Calculated properties

Compound	Symmetry	Case	Method	Result
rhombohedral ZnPbSe2	R-3m	in the unit cell of PbZnS2	PBE	mean nearest-neighbour (NN) spacing 2.705 Å; mean distance d_avg of the 6 nearest atoms from the Se site 2.788 Å
Ca3Ga2O5Cl2	I4/mmm	+2% uniaxial strain along [110], other dimensions held	PBE+D3(BJ)	mean nearest-neighbour (NN) spacing 2.226 Å; shortest center-to-vertex distance in the Ca coordination polyhedron 2.411 Å; longest Ca bond length in the first coordination shell 2.899 Å
CdPbSeTe	P3m1	on the lattice of CdHgSeTe	PBE	mean nearest-neighbour (NN) spacing 2.768 Å; mean distance d_avg of the 4 nearest atoms from the Pb site 2.994 Å
trigonal AlGa4In3Se8	P3m1	+2% strain along the [1-100] axis, no transverse cell relaxation	PBE+D3(BJ)	mean nearest-neighbour (NN) spacing 2.545 Å; shortest center-to-vertex distance in the Al coordination polyhedron 2.490 Å; longest Al bond length in the first coordination shell 2.505 Å
monoclinic Co2Ir	C2/c	-2.25% biaxial (001) strain at constant perpendicular cell length	PBE	mean nearest-neighbour (NN) spacing 2.512 Å; shortest center-to-vertex distance in the Co coordination polyhedron 2.511 Å; longest Co bond length in the first coordination shell 2.564 Å
tetragonal Al8NiLa2	P4/mmm	[001], [110] shear strain component = +2.25%	PBE	mean nearest-neighbour (NN) spacing 2.816 Å; shortest center-to-vertex distance in the Al coordination polyhedron 2.527 Å; longest Al bond length in the first coordination shell 3.241 Å
rhombohedral Zn3Cd2S4Se	R3m	-3.6% biaxial (0001) strain at constant perpendicular cell length	PBEsol	mean nearest-neighbour (NN) spacing 2.339 Å; shortest center-to-vertex distance in the S coordination polyhedron 2.270 Å; longest S bond length in the first coordination shell 2.447 Å
rhombohedral VCrO3	R3c	+1% biaxial (0001) strain at constant perpendicular cell length	PBEsol	mean nearest-neighbour (NN) spacing 1.950 Å; shortest center-to-vertex distance in the V coordination polyhedron 1.948 Å; longest V bond length in the first coordination shell 2.016 Å
η2-AlCu	C2/m	+2.4% uniaxial strain along [001], other dimensions held	LDA	mean nearest-neighbour (NN) spacing 2.438 Å; shortest center-to-vertex distance in the Cu coordination polyhedron 2.358 Å; longest Cu bond length in the first coordination shell 2.785 Å
B2NP	R3m	+2% biaxial strain in the (0001) plane, other dimensions held	LDA	mean nearest-neighbour (NN) spacing 1.690 Å; shortest center-to-vertex distance in the P coordination polyhedron 1.860 Å; longest P bond length in the first coordination shell 1.953 Å
tetragonal GaCuSi	P4/nmm	-4.5% biaxial (001) strain at constant perpendicular cell length	PBE	mean nearest-neighbour (NN) spacing 2.417 Å; shortest center-to-vertex distance in the Si coordination polyhedron 2.370 Å; longest Si bond length in the first coordination shell 2.510 Å
monoclinic SnSi11	C2	in the unit cell of GeSi11	r²SCAN	mean nearest-neighbour (NN) spacing 2.339 Å; mean distance d_avg of the 4 nearest atoms from the Sn site 2.520 Å
WNbO4	-	two-dimensional crystal	PBEsol	mean nearest-neighbour (NN) spacing 2.023 Å; distance between the outermost atomic planes 2.380 Å; cell length a 2.875 Å; b-axis lattice constant 5.002 Å; mean distance d_avg of the 3 nearest atoms from the O site 2.044 Å
trigonal Al9Cu2Ni2Ti2	P3m1	[0001], [11-20] shear strain component = +1.12%	PBEsol	mean nearest-neighbour (NN) spacing 2.483 Å; shortest center-to-vertex distance in the Cu coordination polyhedron 2.414 Å; longest Cu bond length in the first coordination shell 3.120 Å
trigonal yttrium orthoscandate (YScO3)	P3m1	in the unit cell of InScO3	PBEsol	mean nearest-neighbour (NN) spacing 2.126 Å; mean distance d_avg of the 6 nearest atoms from the Y site 2.254 Å
monoclinic Pb3Si4C5Ge2	Cm	in the unit cell of Sn3Si4C5Ge2	r²SCAN	mean nearest-neighbour (NN) spacing 2.030 Å; average distance from the Pb site to its first coordination shell 2.352 Å
tetragonal Zr2SrPbO6	P4/mmm	in the unit cell of BaSrZr2O6	r²SCAN	mean nearest-neighbour (NN) spacing 2.256 Å; mean distance d_avg of the 12 nearest atoms from the Pb site 2.975 Å
rhombohedral SnGeTe2	R-3m	+3.6% biaxial (0001) strain at constant perpendicular cell length	PBEsol	mean nearest-neighbour (NN) spacing 3.087 Å; shortest center-to-vertex distance in the Sn coordination polyhedron 3.196 Å; longest Sn bond length in the first coordination shell 3.198 Å
ZnScAlO4	Imma	on the lattice of ZnGaAlO4	r²SCAN	mean nearest-neighbour (NN) spacing 1.913 Å; mean distance d_avg of the 6 nearest atoms from the Sc site 2.035 Å
Cd3ZnTe2Se2	Amm2	-3.6% uniaxial strain along [001], other dimensions held	r²SCAN	mean nearest-neighbour (NN) spacing 2.600 Å; shortest center-to-vertex distance in the Cd coordination polyhedron 2.619 Å; longest Cd bond length in the first coordination shell 2.778 Å
trigonal Mo2SeTe3	P3m1	+1.5% biaxial (0001) strain at constant perpendicular cell length	rev-vdW-DF2	mean nearest-neighbour (NN) spacing 2.683 Å; shortest center-to-vertex distance in the Mo coordination polyhedron 2.583 Å; longest Mo bond length in the first coordination shell 2.741 Å
Ba3SnTi2O9	P4/mmm	+1% biaxial strain in the (100) plane, other dimensions held	PBE	mean nearest-neighbour (NN) spacing 2.191 Å; shortest center-to-vertex distance in the Sn coordination polyhedron 2.039 Å; longest Sn bond length in the first coordination shell 2.160 Å
orthorhombic NiFe3B4	Imm2	-3% strain along the [001] axis, no transverse cell relaxation	PBEsol	mean nearest-neighbour (NN) spacing 1.908 Å; shortest center-to-vertex distance in the Ni coordination polyhedron 2.029 Å; longest Ni bond length in the first coordination shell 2.119 Å
CoAl	R-3m	on the lattice of AgAl	PBE	mean nearest-neighbour (NN) spacing 2.599 Å; mean distance d_avg of the 12 nearest atoms from the Co site 2.779 Å